Calculated properties

crystal	space group	method	average distance d_avg from W to the 6 nearest atoms [Å]
monoclinic W₄S₄Se₃Te	Pm	r2SCAN+D3(BJ)	2.493
monoclinic ordered WSe₁.₇₅S₀.₂₅	Cm	PBE+D3(BJ)	2.520